Simulation summary

NiPt (space group I41/amd); HSE06 hybrid DFT; calculated E_gap 0.00 eV [experiment: Pt0.5Ni0.5 (alloy, disordered fcc, Fm-3m): band gap 0 eV (a metal, no gap)]
ordered Ta0.5Nb0.5Mo (space group P4/mmm), (110) slab, 4.5 Å thick film; HSEsol+SOC; density of states N(E) averaged over approximately EF ± 0.2 eV 0.883 states/eV per atom
CdK2GeSe4 (space group I-4); PET-OMat-S (machine-learned potential); second-order elastic constant C11 45.70 GPa; second-order elastic constant C12 16.59 GPa; second-order elastic constant C13 16.54 GPa; second-order elastic constant C33 17.58 GPa; second-order elastic constant C44 9.27 GPa
SrTaIr2Al (space group I-4m2), neutral Ir vacancy, 25-atom cell, from the pure elements; DFT (PBEsol); formation energy 3.18 eV
NiPd2Pt2Fe5 (space group P4mm); r2SCAN meta-GGA; second-order elastic constant C13 154.3 GPa; second-order elastic constant C33 280.1 GPa; second-order elastic constant C44 94.61 GPa; highest spin magnetic moment among all atomic sites 3.263 μB; Poisson's ratio νH in the Hill approximation 0.329; longitudinal wave velocity of the polycrystalline aggregate 5.004 km s⁻¹
Ni2TaP2 (space group P-3m1), (10-11) slab, 13.8 Å thick film; r2SCAN meta-GGA; density of states N(E) averaged over approximately EF ± 0.2 eV 0.556 states/eV per atom
AlCuBaSi2 (space group I-4m2), (100) slab, 6.5 Å thick film; r2SCAN+rVV10; E_surf 1.01 J/m^2
SnNi2Zr2 (space group P42/mnm), (100) slab, 3.5 Å thick film; r2SCAN+rVV10 (remark: doubtful: it includes the strain energy of another functional's geometry); E_surf 2.19 J/m^2
Nb4Ba3KO12 (space group P4/mmm); DFT (PBEsol); density of states N(E) averaged over approximately EF ± 0.4 eV 0.221 states/eV per atom
ordered ZnS0.75Se0.25 (space group Pmc21); CAM-B3LYP; calculated widest DOS gap near the Fermi level EF 5.662 eV; calculated energy gap between occupied and unoccupied states 5.662 eV
In6Au2Pd (space group Immm); r2SCAN meta-GGA; density of states N(E) averaged over approximately EF ± 0.2 eV 0.304 states/eV per atom
SrIn8 (space group I4/mmm), neutral Sr-on-In antisite (next to 11 In and 1 Sr), 27-atom cell; DFT-LDA; density of states N(E) averaged over approximately EF ± 0.4 eV 0.443 states/eV per atom
MgAg2Cu (space group I-4m2), neutral H interstitial, 36-atom cell, from the pure elements; HSE06 hybrid DFT (remark: doubtful: it includes the strain energy of another functional's geometry); formation energy 0.58 eV
CuGe2P3 (space group Imm2), (100) surface, 7.6 Å film; HSE06 hybrid DFT; ionization energy 5.39 eV
Al2Ga2N3As (space group P1), Ge on the As site (Ge_As) (next to 1 Al and 3 Ga), 1-in-4 replacement; r2SCAN meta-GGA; density of states N(E) averaged over approximately EF ± 0.4 eV 0.043 states/eV per atom
Zn6NbTi (space group P4/mmm); r2SCAN meta-GGA; density of states N(E) averaged over approximately EF ± 0.4 eV 0.521 states/eV per atom